With GGA-PBEsol, we obtain for CaCdZn2 (P21/m) a calculated band gap of 0.00 eV.

Calculations on the (100) ScHfAg surface (Pnma) (9.5 Å film) with WC yield a density of states within about 0.2 eV of the Fermi level of 1.184 states/eV per atom.